Within r²SCAN+rVV10, a Ti atom (in C6H14O2Ti; bonded to 2 O, and to 2 O of the surface) of the adsorbed product of the step O-H* + O-Ti(OiPr)3* → (O)2Ti(OiPr)2* + iPrOH (earlier: Ti(OiPr)4 binds at O-H and loses OiPr as iPrOH) on OH-terminated amorphous InGaZnO4 (6.9 OH nm⁻²) (coverage 0.86 per nm²) (remark: one small patch, and a learned potential made the glass; the surface is metastable, as it has a lower form; the product may have lower forms) is found to have a smallest bonded Ti–O distance of 1.81 Å, a longest Ti–O bond length of 1.85 Å, a shortest Ti–O bond length to the surface of 1.79 Å, a maximum Ti–O bond distance to the substrate of 1.81 Å and a perpendicular height above the outermost heavy atom of the adsorbate-free substrate of 0.6 Å.